Simulation summary

Within PBEsol ΔSCF on r2SCAN+rVV10 geometries, a surface Co atom (bonded to 9 Co, and to N of the adsorbate; 0.2 Å above the adsorbate-free surface's top heavy atom; one of 2 alike) beside the adsorbed product of the step SiMe3* → SiMe2* + Me* (earlier: SiMe3(NMe2) dissociates at its bond to NMe2) on uncovered (0001) face of cobalt (surface concentration Γ = 1.19 nm⁻²) (remark: its lab check passed, but had no case like this; the product may have lower forms; about the mean of a spin-split line) is found to have a core-level Co 2p3/2 binding-energy shift (relative to the substrate's own line) of -0.11 eV.

Within PBEsol ΔSCF on r2SCAN+rVV10 geometries, a surface Co atom (bonded to 7 Si, and to C of the adsorbate; 0.4 Å below the adsorbate-free surface's top heavy atom) beside reacted CF3 (split into CF2 (on Co and Si) and F (on Si)) on bare CoSi2(111), ending in a Si-Co-Si trilayer (coverage 0.91 per nm²) (remark: its lab check passed, but had no case like this; other products may be lower) is found to have a core-level Co 2p3/2 binding-energy shift (relative to the substrate's own line) of -0.02 eV.